## Ca4MnTiO8 in Cmmm
r2SCAN+U results
net spin moment: 0.0 μB/atom

## monoclinic LiGaSi<sub>2</sub>Se<sub>6</sub> in Cc
HSEsol results
net spin moment: 0.0 μB/atom

## monoclinic Nb<sub>2</sub>Se<sub>3</sub> in P2<sub>1</sub>/m
r2SCAN+rVV10 results
net spin moment: 0.0 μB/atom

## tetragonal Fe<sub>5</sub>Ni<sub>4</sub> in I4/mmm
r²SCAN results
net spin moment: 1.9 μB/atom

## rhombohedral SrSn<sub>3</sub>S<sub>4</sub> in R-3m
HSEsol results
net spin moment: 0.0 μB/atom

## ilmenite AgSbO3 in R-3
r2SCANh results
net spin moment: 0.0 μB/atom

## orthorhombic Sc<sub>5</sub>Ga<sub>2</sub>Bi<sub>2</sub> in Cmce
GGA-PBEsol results
net spin moment: 0.0 μB/atom

## Cs2KTa(O2)4 in I-42m
r²SCAN results
net spin moment: 0.0 μB/atom

## orthorhombic EuRu<sub>2</sub>CP in Cmcm
r²SCAN results
net spin moment: 0.0 μB/atom

## ZrMoGe in Pnma
r²SCAN results
net spin moment: 0.0 μB/atom

## trigonal Sc<sub>3</sub>SiSe<sub>2</sub> in P-3m1
r2SCAN+rVV10 results
net spin moment: 0.0 μB/atom

## orthorhombic ScPtGa in Pnma
r²SCAN results
net spin moment: 0.0 μB/atom

## kesterite Cu<sub>2</sub>ZnSiTe<sub>4</sub>
r²SCAN results
net spin moment: 0.0 μB/atom

## orthorhombic Bi<sub>2</sub>Te<sub>2</sub>S in Pnma
r2SCAN+rVV10 results
net spin moment: 0.0 μB/atom

## Cs12Rb in Im-3
r²SCAN results
net spin moment: 0.0 μB/atom

## tetragonal Mg<sub>2</sub>AgAlPo<sub>4</sub> in I-42m
r²SCAN results
net spin moment: 0.0 μB/atom

## orthorhombic Rb<sub>2</sub>Cd<sub>3</sub>In in Pmma
r²SCAN results
net spin moment: 0.0 μB/atom

## orthorhombic BaZnGeSe<sub>4</sub> in Ama2
r²SCAN results
net spin moment: 0.0 μB/atom

## Zr2GeAsTe2 in P-4m2
r2SCAN+rVV10 results
net spin moment: 0.0 μB/atom

## tetragonal AgMnInTe<sub>3</sub> in I-42d
r²SCAN results
net spin moment: 0.0 μB/atom

## monoclinic C<sub>10</sub>N<sub>2</sub>SeF<sub>6</sub> in P2<sub>1</sub>
r2SCAN+rVV10 results
net spin moment: 0.0 μB/atom

## orthorhombic Ba<sub>4</sub>FeTaO<sub>8</sub> in Cmmm
r2SCAN+U results
net spin moment: 0.0 μB/atom

## orthorhombic CaGa<sub>2</sub>S<sub>4</sub> (calcium thiogallate) in Fddd
r2SCANh results
net spin moment: 0.0 μB/atom

## fcc tin
GGA-PBEsol results
net spin moment: 0.0 μB/atom

## tetragonal Hg<sub>5</sub>OS<sub>4</sub> in I-4m2
r²SCAN results
net spin moment: 0.0 μB/atom

## monoclinic La<sub>4</sub>Al<sub>2</sub>O<sub>9</sub> in P2<sub>1</sub>/c
HSE results
net spin moment: 0.0 μB/atom

## monoclinic SnNb<sub>5</sub>Se<sub>8</sub> in C2/m
r²SCAN results
net spin moment: 0.0 μB/atom

## orthorhombic SrLaAlO<sub>4</sub> (SLAO) in Cmcm
HSE results
net spin moment: 0.0 μB/atom

## rhombohedral CaSc<sub>3</sub>Ni<sub>8</sub> in R3m
r²SCAN results
net spin moment: 0.0 μB/atom

## hexagonal Ti<sub>3</sub>V<sub>2</sub>Ge<sub>3</sub> in P6<sub>3</sub>/mcm
GGA-PBEsol results
net spin moment: 0.0 μB/atom

## monoclinic Mg<sub>2</sub>NbN<sub>3</sub> in C2/m
HSEsol results
net spin moment: 0.0 μB/atom

## cubic Zr<sub>4</sub>Ni<sub>2</sub>N in Fd-3m
r²SCAN results
net spin moment: 0.0 μB/atom